Calculated properties

| Compound | Space group | Functional | Mean atomic volume [Å³ per atom] |
|---|---|---|---|
| CsYIn2I4Br2 | No. 1 | MACE-MPA-0 (machine-learned potential) | 50 |